r2SCAN+rVV10 run on vitreous GeS₂, one N2 molecule, at one cell's bottleneck, in a ring of 9 Ge and 9 S atoms, centred 2.42 Å from the nearest atom of the undisturbed glass, closest contact N to S 3.11 Å, at the transition state (remark: a learned potential made the glass; the energy may include a settling of the glass) finished: overall charge on the molecule by Bader partitioning = -0.04 e, intramolecular bond length = 1.113 Å, maximum displacement d_max of any glass atom = 0.67 Å, deformation energy of the glass = 0.24 eV
rev-vdW-DF2 run on 5-atom palladium cluster supported on monolayer PtSe₂ in the 1T phase, unreacted on the surface (remark: the same calculation in r2SCAN+rVV10 missed its lab check; rests on an intact structure that is metastable against reacting with the surface) finished: energy of the heaped or upright form relative to the flat-lying form = 0.07 eV
DFT-r2SCAN run on amorphous ternary oxide containing gallium and zinc in a mole ratio of 2 to 1, O atom (bonded to 3 Ga; 3.48 Å from the defect) at an O vacancy (charge +2; the missing O was bonded to 2 Ga and 1 Zn; nearest metals Ga at 2.0 Å, Ga at 2.3 Å, Zn at 2.5 Å, Ga at 3.1 Å and Ga at 3.4 Å) (remark: not checked against measurements; a learned potential made the glass; includes a lasting rearrangement of the glass; without the cell's charged background, about 0.2 eV higher per unit of positive charge; with the core hole its sign may differ) finished: initial-state O 1s core-level shift (CLS) from the mean O binding energy in the defect-free film = 0.87 eV, O 1s BE shift (initial state only, same atom, defective minus pristine) = -0.04 eV
r2SCAN+rVV10 run on NH2 adsorbed on bare zinc-blende ZnS(110), coverage 0.82 per nm², intact finished: adsorbate charge state from Bader charge analysis (net charge, electron gain negative) = -0.01 e, VL shift upon adsorption = -0.46 eV, size of the Hirshfeld-partitioned spin moment on the adsorbed species = 0.83 μB
PBEsol on HSE06 geometries run on amorphous Al₂O₃ with an amorphous ZrO₂ overlayer, O vacancy (charge 0; 4.1 Å into the amorphous ZrO2 from the interface; nearest its centre are O at 1.7 Å, O at 2.1 Å and O at 2.1 Å) in a stack (remark: atoms' shifts narrowly missed their lab check; one small model of the interface; includes a wider rearrangement of the stack) finished: defect-induced initial-state O 1s core-level shift for one atom 2.6 Å from the defect center = -0.06 eV, defect-induced initial-state O 1s core-level shift for one atom 2.8 Å from the defect center = 0.01 eV, defect-induced initial-state O 1s core-level shift for one atom 3.2 Å from the defect center = 0.01 eV, defect-induced initial-state O 1s core-level shift for one atom 3.3 Å from the defect center = -0.02 eV, defect-induced initial-state O 1s core-level shift for one atom 3.4 Å from the defect center = -0.24 eV, defect-induced initial-state O 1s core-level shift for one atom 3.5 Å from the defect center = 0.07 eV
rev-vdW-DF2 run on gaseous Ca(dme)(C5H5)2, from the crystal with space group Fdd2, 2 formula units per primitive cell finished: permanent dipole moment = 7.57 D, harmonic frequency of the softest vibrational mode = 25 cm⁻¹, average Ca–O bond length = 2.479 Å, average Ca–C bond length = 2.664 Å
HISS run on 4H-carborundum, defect pair of an As atom occupying a Si lattice site and a P atom occupying a C lattice site, hexagonal C site plus cubic (k) Si site, M(q = +1) = 1 μ_B, M(q = 0) = 0 μ_B (remark: one charge is never the lowest (negative U); the same atoms are lower as another defect; such values missed their lab check) finished: lattice relaxation energy in charge state +1, starting from the relaxed structure of charge state 0 = 0.81 eV, Huang-Rhys parameter for charge state +1, from the relaxed geometry of charge state 0 = 22, effective phonon frequency ħΩ for charge state +1 in the +1/0 configuration coordinate diagram = 34 meV, lattice relaxation energy in charge state 0, starting from the relaxed structure of charge state +1 = 0.67 eV, Huang-Rhys parameter for charge state 0, from the relaxed geometry of charge state +1 = 18, effective phonon frequency ħΩ for charge state 0 in the +1/0 configuration coordinate diagram = 35 meV
r2SCAN ΔSCF run on monoclinic HfO2 (P21/c), interstitial Ti, charge 0, atom: Ti with 6 O at 2.05 to 2.62 Å and 3 Hf at 2.49 to 2.84 Å, part of the defect (remark: such values missed their lab check, which had only other elements; the ground state's spin is unsure) finished: Ti 2p BE shift referenced to the titanium-on-hafnium defect with charge 0 = -5.66 eV, initial-state component of the Ti 2p XPS chemical shift, referenced to titanium substituting for hafnium in the 0 charge state = -4.97 eV, final-state relaxation contribution to the Ti 2p BE shift (reference: Ti on the Hf sublattice at charge 0) = -0.69 eV
ωB97X-D3(BJ) run on gas-phase abstraction MoH2(EtCp)2 + O → MoH(EtCp)2 + OH finished: entropy of reaction at 298 K and 1 bar = 25.2 J/(mol K), ΔZPE of reaction = -3.2 kJ mol⁻¹
r2SCAN ΔSCF on r2SCAN+rVV10 geometries run on clean (111) surface of palladium, O atom (in C5MoO5; bonded to C; O-C 1.14 Å) of reacted Mo(CO)6 (split into C5MoO5 (on Pd) and CO (on Pd)), adsorption density 0.95 nm⁻² (remark: not checked against measurements; other products may be lower) finished: initial-state part of the O 1s shift (relative to O bonded to C in gaseous hexacarbonylmolybdenum, after adding the adsorbate-free surface's work function) = 0.07 eV
RPBE at r2SCAN's lattice run on m-zirconium oxide, defect pair of a C atom occupying an O lattice site and a Ca atom occupying a Zr lattice site, net charge -2, oxygen site of coordination number 3, defect symmetry C1 finished: bond length r(C–O) in the defect centre = 1.543 Å
DD-PBE0 on r2SCAN geometries run on an extra Ni atom in silicon-rich hydrogenated amorphous silicon nitride (SiN:H) with 13% H, mean over cells' lowest sites (remark: not checked against measurements; the glass is a bond-switching model; charge or spin leaves the guest in some cells) finished: (−/0) CTL above the VBM = 2.80 eV
RPBE on r2SCAN+rVV10 geometries run on w-GaN(0001) capacitor (V(110) electrodes, shorted, V = 0), single domain, 8 cation planes thick, bcc V strained to the film's lattice (remark: the same calculation in HSE06 missed its lab check; an interface reacted; a band edge is near the Fermi level in r2SCAN+rVV10, so carriers may spill into the film; in GaN, electron barriers came out too high and hole barriers too low) finished: E_C − E_F at the interface that the polarisation points away from = -0.11 eV, electron Schottky barrier height with polarization pointing toward the interface = 0.97 eV, p-type SBH (polarization away from the interface) = 2.09 eV, hole SBH at the interface on the head side of the polarization vector = 1.02 eV
r2SCAN with half a core hole run on amorphous ternary oxide containing indium and zinc in a mole ratio of 2 to 1, O atom (neighbours Zn at 2.00 Å (which has 4 O), In at 2.07 Å (6 O), In at 2.15 Å (6 O), Zn at 2.16 Å (5 O)), defect-free, melt-quenched sample 8, broadened by 1 eV, energy scale aligned to the experimental peak of ZnO (remark: such values missed their lab check; a learned potential made the glass) finished: O K-edge absorption threshold (taken at a cross-section of 0.25 Mb) = 531.39 eV, centroid energy of the O K-edge absorption spectrum between 528 and 548 eV = 538.71 eV, energy position of peak 1 of 3 in the O K-edge X-ray absorption near-edge structure = 534.0 eV, O K-edge absorption peak energy (2nd of 3 peaks) = 539.8 eV, O K-edge XANES peak position (peak 3 of 3) = 545.1 eV
rev-vdW-DF2 run on (111) face of bare silver, ordered monolayer of the alcohol C10H5F17O (R-OH → RO* + ½ H2, R = 1H,1H,2H,2H-perfluorodecyl), 2.78 × 10¹⁴ molecules/cm², 1 per cell (remark: not checked against measurements) finished: grafting energy per molecule from the vapour onto the ungrafted surface (favourable when negative) = -0.44 eV, areal reaction energy ΔE/A (uncoated surface and gas as reference, ΔE < 0 favorable) = -1.2 eV/nm², work function Φ of the uncoated substrate = 4.77 eV
harmonic transition-state theory on RPBE//rev-vdW-DF2 run on O loss from WOF₄* to give WF₄* and O* on the Si-terminated (112) facet of tetragonal-phase WSi₂ already carrying 5.6 I adatoms per nm², surface cell area 1.24 nm² (remark: the surface itself rearranges; the layer has a lower arrangement that the search missed; the layer rearranges into a higher form than its reference, and a lower one may exist; may include a further rebuilding of the surface; DFT didn't follow the whole path; may be too fast, as any rise to the separated fragments isn't counted; the reactant is unbound in this method, so this means little) finished: base-10 logarithm of the forward reaction rate constant in s⁻¹ at 200 °C = -29.1, base-10 logarithm of the forward reaction rate constant in s⁻¹ at 300 °C = -22.0, base-10 logarithm of the forward reaction rate constant in s⁻¹ at 400 °C = -16.9